Calculated properties

When the a-Ta₀.₇La₀.₃O₁.₈₉N₀.₂₁–4H-SiC interface is calculated with dielectric-dependent PBE0 (remark: a learned potential made the glass), the calculated insulator bandgap Eg is 4.98 eV.
We ran dielectric-dependent PBE0 on the a-La₀.₇Si₀.₃O₁.₆₅–GaN interface (remark: a learned potential made the glass) and found that its calculated insulator bandgap Eg is 6.03 eV.
When the a-PYO₄–4H-SiC interface is calculated with dielectric-dependent PBE0 (remark: a learned potential made the glass), the calculated insulator bandgap Eg is 8.07 eV.
We ran dielectric-dependent PBE0 on the a-Al₀.₇Sn₀.₃ON₀.₄₃–GaN interface (remark: a learned potential made the glass) and found that its calculated insulator bandgap Eg is 3.67 eV.
When the a-Nb₀.₈Er₀.₂O₂.₃–GaN interface is calculated with dielectric-dependent PBE0 (remark: a learned potential made the glass; 4f levels left out), the calculated insulator bandgap Eg is 5.40 eV.
When the a-Mg₀.₆Be₀.₄O–GaN interface is calculated with dielectric-dependent PBE0 (remark: a learned potential made the glass), the calculated insulator bandgap Eg is 6.62 eV.
We ran dielectric-dependent PBE0 on the a-Nb₀.₇Ti₀.₃O₂.₃₅–4H-SiC interface (remark: a learned potential made the glass) and found that its calculated insulator bandgap Eg is 5.31 eV.
We ran dielectric-dependent PBE0 on the a-Al₀.₈Zr₀.₂O₁.₆–GaN interface (remark: a learned potential made the glass) and found that its calculated insulator bandgap Eg is 6.92 eV.
We ran dielectric-dependent PBE0 on the a-Si₀.₆Sc₀.₄O₁.₈–GaN interface (remark: a learned potential made the glass) and found that its calculated insulator bandgap Eg is 7.85 eV.
When the a-Zr₀.₈Al₀.₂O₁.₉–GaN interface is calculated with dielectric-dependent PBE0 (remark: a learned potential made the glass), the calculated insulator bandgap Eg is 5.80 eV.
We ran dielectric-dependent PBE0 on amorphous Al0.8Hf0.2O1.6 on 4H-SiC (remark: a learned potential made the glass) and found that its calculated insulator bandgap Eg is 7.08 eV.
When amorphous Ti0.7Nb0.3O2.15 on GaN is calculated with dielectric-dependent PBE0 (remark: a learned potential made the glass), the calculated insulator bandgap Eg is 5.05 eV.
When the a-Nd₀.₆Sc₀.₄O₁.₅–4H-SiC interface is calculated with dielectric-dependent PBE0 (remark: a learned potential made the glass; 4f levels left out), the calculated insulator bandgap Eg is 5.31 eV.
When the a-Ge₀.₆Sc₀.₄O₁.₈–GaN interface is calculated with dielectric-dependent PBE0 (remark: a learned potential made the glass), the calculated insulator bandgap Eg is 6.11 eV.
When amorphous Al0.8Ga0.2O1.5 on GaN is calculated with dielectric-dependent PBE0 (remark: a learned potential made the glass), the calculated insulator bandgap Eg is 6.60 eV.
We ran dielectric-dependent PBE0 on the a-Al₀.₅B₀.₅O₀.₉₁N₀.₃₉–GaN interface (remark: a learned potential made the glass) and found that its calculated insulator bandgap Eg is 6.79 eV.
When the a-Al₀.₈Ca₀.₂O₁.₄–GaN interface is calculated with dielectric-dependent PBE0 (remark: a learned potential made the glass), the calculated insulator bandgap Eg is 6.99 eV.
When amorphous Ta0.7Mg0.3O2.05 on 4H-SiC is calculated with dielectric-dependent PBE0 (remark: a learned potential made the glass), the calculated insulator bandgap Eg is 5.97 eV.
When the a-La₀.₈B₀.₂O₁.₅–4H-SiC interface is calculated with dielectric-dependent PBE0 (remark: a learned potential made the glass), the calculated insulator bandgap Eg is 5.64 eV.
We ran dielectric-dependent PBE0 on amorphous Al0.8Mg0.2O1.4 on GaN (remark: a learned potential made the glass) and found that its calculated insulator bandgap Eg is 6.98 eV.
When the a-Al₀.₉Si₀.₁O₁.₅₅–4H-SiC interface is calculated with dielectric-dependent PBE0 (remark: a learned potential made the glass), the calculated insulator bandgap Eg is 7.50 eV.
When the a-ScO₀.₉₁N₀.₃₉–4H-SiC interface is calculated with dielectric-dependent PBE0 (remark: a learned potential made the glass), the calculated insulator bandgap Eg is 3.97 eV.
We ran dielectric-dependent PBE0 on the a-Al₀.₉Ho₀.₁O₁.₂₉N₀.₁₄–GaN interface (remark: a learned potential made the glass; 4f levels left out) and found that its calculated insulator bandgap Eg is 6.32 eV.
When the a-Hf₀.₈Si₀.₂O₂–GaN interface is calculated with dielectric-dependent PBE0 (remark: a learned potential made the glass), the calculated insulator bandgap Eg is 6.60 eV.
When the a-Al₀.₉Pr₀.₁O₁.₅–GaN interface is calculated with dielectric-dependent PBE0 (remark: a learned potential made the glass; 4f levels left out), the calculated insulator bandgap Eg is 6.99 eV.
When amorphous Ge0.5Nb0.5O1.37N0.59 on 4H-SiC is calculated with dielectric-dependent PBE0 (remark: a learned potential made the glass), the calculated insulator bandgap Eg is 3.86 eV.
When amorphous Nb0.6Ge0.4O2.3 on 4H-SiC is calculated with dielectric-dependent PBE0 (remark: a learned potential made the glass), the calculated insulator bandgap Eg is 6.19 eV.
We ran dielectric-dependent PBE0 on the a-Al₀.₈Zn₀.₂O₁.₄–GaN interface (remark: a learned potential made the glass) and found that its calculated insulator bandgap Eg is 6.45 eV.
When the a-Al₀.₈Hf₀.₂O₀.₉₇N₀.₄₂–GaN interface is calculated with dielectric-dependent PBE0 (remark: a learned potential made the glass), the calculated insulator bandgap Eg is 5.13 eV.
When the a-Ga₀.₆Zr₀.₄O₁.₀₃N₀.₄₄–GaN interface is calculated with dielectric-dependent PBE0 (remark: a learned potential made the glass), the calculated insulator bandgap Eg is 4.02 eV.
We ran dielectric-dependent PBE0 on the a-Al₂Si₂O₇–GaN interface (remark: a learned potential made the glass) and found that its calculated insulator bandgap Eg is 8.55 eV.
We ran dielectric-dependent PBE0 on the a-Sc₀.₉Sr₀.₁O₁.₄₅–4H-SiC interface (remark: a learned potential made the glass) and found that its calculated insulator bandgap Eg is 5.91 eV.